formula & space group & system & theory & remark & result \\
\hline
TiSi & Pnma & Fe migration by the interstitial mechanism, axes b < c < a & PBEsol on r2SCAN geometries & not checked against measurements & migration energy along [010] 1.56 eV; activation energy for migration in three dimensions 2.08 eV; formation energy of the highest transition state for Fe migration, referenced to bulk Fe 3.51 eV \\
diffusion of the pair of substitutional Ta and a vacancy on Ni sites along the Σ3 (111)[1-10] symmetric tilt grain boundary in CsCl-type NiAl & - & - & PBEsol & not checked against measurements; the defect's lowest form includes an antisite, and might come apart; a lower path may exist & migration barrier along [1$\bar{1}$0] 2.98 eV; migration barrier along [11$\bar{2}$] 2.98 eV; lowest activation energy for migration along the boundary minus that in the bulk 0.36 eV; migration barrier in the easiest direction minus the bulk's, plus the segregation energy -1.14 eV \\
orthorhombic titanium silicide TiSi$_2$ & #63 & Ge diffusion via vacancies, Si-site substitution plus Si vacancy, a < c < b cell convention & r²SCAN & not checked against measurements; activation energies built on it missed their lab check & migration barrier within the (010) plane 1.12 eV; E$_m$ (3D), upper bound 2.08 eV; highest transition-state energy among the impurity hops, referenced to the ground-state impurity–vacancy complex 0.91 eV \\
cubic Y$_2$O$_3$ & #206 & Mn hopping between interstitial positions, path: the lowest for long-range travel, charge +3 & PBEsol & depends on the cell's size; not checked against measurements & migration barrier 1.06 eV \\